Formula	Symmetry	Theory	Result
LaOI	P4/nmm	r²SCAN+rVV10	mean Bader charge (La) 2.06 e; mean Bader charge (O) -1.35 e; mean Bader charge (I) -0.71 e
MgZr3Zn2	P4/mmm	r2SCAN	mean Bader charge (Zr) 0.49 e; mean Bader charge (Zn) -1.23 e